Calculated properties

- Ca2Pd4GaSb3 [P-4m2]: r²SCAN real part of the relative permittivity at 633 nm -7.7, imaginary part of the relative permittivity at 633 nm 9.4